Computed values

C2 adsorbed on Si-terminated PtSi(011) (axes b < a < c)
functional: optB88-vdW//rev-vdW-DF2
remark: the same calculation in rev-vdW-DF2 missed its lab check
formation energy with CH₄(g) and H₂(g) as reference states: 4.98 eV

gas-phase reaction In(NEtMe) → InH + MeN=CHMe
functional: PBE0-D3(BJ)
remark: not checked against measurements
ΔH(298 K) of reaction: 135.9 kJ/mol
ΔS_rxn at 298 K and 1 bar: 145 J/(mol K)

Ir [Fm3̄m], substitutional-interstitial Al-H pair (Al on the Ir site), supercell of 108 sites, pair distance 3.31 Å, 3 shared host neighbours, H with 6 neighbouring Ir
functional: r²SCAN
closest H-Ir contact: 1.95 Å

bare W(110) surface relative to amorphous SiO₂ with 4.1 OH nm⁻², initial uptake of triethylaluminium after the inhibitor aniline (100 Pa; a full layer wherever it stays), partial pressure of the precursor: 10 Pa
functional: transition-state theory on optB88-vdW//r2SCAN+rVV10 (no better than guessing on published processes)
remark: r2SCAN+rVV10 missed its lab check on sticking probabilities; first steps on ideal surfaces, not a film's selectivity; one patch of a glass that a learned potential made; the slab has a lower form; this approach missed its lab check on selectivity; uptake on W(110) may be too high
log10(R_W(110)/R_SiO₂) for uptake at 150 °C: 0.0
log10(R_W(110)/R_SiO₂) for uptake at 250 °C: 0.0

cyclopentadiene dehydrogenation (C5H6* → C5H5* + H*) on Co/Si-terminated CoSi(100)
functional: optB88-vdW//rev-vdW-DF2
remark: the same calculation in rev-vdW-DF2 missed its lab check
forward activation barrier from the adsorbed reactant: 0.68 eV
ETS − E(gas-phase reactant): -0.81 eV

amorphous InGaZnO₄ with a low mass density of 5.24 g cm⁻³, Ga atom (bonded to 4 O; 3.56 Å from the defect) at interstitial H (charge -1; as H on metal; nearest metals Zn at 1.6 Å, Zn at 1.7 Å, Ga at 2.7 Å, Zn at 3.1 Å and In at 3.1 Å)
functional: HSE06 on r2SCAN geometries
remark: such values missed their lab check; a learned potential made the glass; usually not the lowest form at this charge
C_Q(⁷¹Ga): 12.0 MHz

w-CoO(0001) with a bridging OH density of 5.7 × 10¹⁴ cm⁻² (Co native oxide model), reaction [C2H3O2]* + HfCl4 → Cl* + [C2H3O2]HfCl3* at a full inhibitor layer of acetic acid (bound by AcOH + OH* → C2H3O2* + H2O; 5.7 per nm²), less one molecule per cell,, surface cell area 1.40 nm²
functional: r2SCAN+rVV10
remark: not checked against measurements; from a constrained structure, not a true saddle; the constraint may raise the top
TS energy relative to separated reactants: -0.63 eV
activation barrier relative to the adsorbed state: 1.53 eV

perovskite-type CaTiO₃, (001) film at -1% biaxial strain, space group Pm, pseudocubic axes a ≤ b, single domain at 0 K and fixed strain
functional: r2SCAN+rVV10 with PBEsol's Born charges and ε∞
remark: this method missed its lab check; functionals disagree over twofold along one direction; functionals disagree on whether it's polar; the cell is polar, so this may be a frozen ferroelectric's response; r2SCAN+rVV10 overestimates undoped CaTiO3's permittivity
smallest principal component of the static permittivity tensor: 123
middle eigenvalue of ε_static: 124
largest principal zero-frequency dielectric constant: 276

P substituting for Ni at the coincidence interface of NiAl(110) with bcc Ta(110), 1 solute per 0.70 nm², 2:3 surface unit cell match, twist angle 0°, Ta strain 0.1% and 0.1%
functional: r²SCAN
remark: not checked against measurements; an idealized interface, with no sites tried inside the Ta; the solute relaxes over 1 Å off that site
ΔE_seg for the lowest-energy segregation site, bulk NiAl substitutional reference (negative = attractive): -2.33 eV

defective α-AlF₃(011̄2) surface with one AlF₃ added as an ad-unit, reaction AlBr2* + F* → AlFBr2(g) at the added Al atom (originally bonded to 5 F), 1.92 nm² supercell
functional: RPBE//r2SCAN+rVV10
remark: not checked against measurements; a state may be metastable
E_des(etch product): 1.30 eV

V_O with added N near the a-HfO₂/a-InGaZn₄O₇ interface, 0.9 Å from interface 2 on the amorphous InGaZn₄O₇ side
functional: HISS
remark: one site in one model; the glass itself may hold the carrier; includes a wider rearrangement of the stack; the same calculation in HSE06 missed its lab check
Et − Ev (+4/-1), a-InGaZn₄O₇: 2.66 eV

MgO, Ca_Mg center, charge state q = 0
functional: PBEsol (partly with r2SCAN force constants) + T-matrix and Boltzmann transport
remark: the same calculation in r2SCAN missed its lab check
defect density required to reduce the lattice thermal conductivity by 10% at 300 K: 8.4e+19 per cm³

alpha-quartz SiO₂ [P3₂21], (V_O + V_Si) complex, spin-1/2 center with charge -1 and roughly C1 symmetry
functional: HSE
combined contribution of all oxygen atoms to the net spin magnetisation: 0.99 electrons
combined contribution of all silicon atoms to the net spin magnetisation: 0.01 electrons

Si(100)-(2×1) with two H atoms per dimer, one at each end, Cl atom (in Cl3Sn; bonded to Sn; one of 3 alike) of reacted SnCl4 (split into Cl3Sn (on Si) and Cl (on Si)), at a coverage of 0.85/nm²
functional: r2SCAN+rVV10
remark: other products may be lower
r(Cl-Sn): 2.34 Å
vertical offset Δz from the highest non-H atom of the pre-adsorption surface: 3.1 Å

HfO₂:Ga (18.8 cat%) in the monoclinic P21/c phase with compensating V_O on 4.69% of sites, zero pressure, one Hf₂₆Ga₆O₆₁ SQS
functional: DFT-LDA
mean strain-clamped static permittivity, electronic plus ionic: 16.8
lowest eigenvalue of the clamped static dielectric tensor: 15.1
middle eigenvalue of the static dielectric tensor at fixed strain: 17.1
highest principal static relative permittivity at constant strain: 18.1

isolated neutral Al–I atom pair, most stable electronic state found within the spin-unrestricted approach
functional: scalar-relativistic r2SCAN
⟨S^2⟩ at 0.25 Å separation: 0.00
⟨S^2⟩ at 0.3 Å separation: 0.00
⟨S^2⟩ at 0.35 Å separation: 0.00
⟨S^2⟩ at 0.4 Å separation: 2.01
⟨S^2⟩ at 0.45 Å separation: 6.01
⟨S^2⟩ at 0.5 Å separation: 2.10